With DFT-HSE06, we obtain for an O vacancy near the interface of GeO2 on Ge(001) (0.4 Å into the amorphous GeO2 from interface 1, at a site bonded to 2 Ge) (remark: one site in one model; one charge is only metastable; this method missed its lab check) a thermodynamic transition level ε(0/-1) relative to the valence band maximum of amorphous GeO2 of 4.55 eV, an E_C − E_t (0/-1, a-GeO2) of 0.64 eV, an E_t − E_v (0/-2), Ge of 0.78 eV, an energy from the 0/-2 defect level up to the conduction band minimum of germanium of -0.12 eV, a thermodynamic transition level ε(0/-2) relative to the valence band maximum of amorphous GeO2 of 4.33 eV and an E_C − E_t (0/-2, a-GeO2) of 0.86 eV.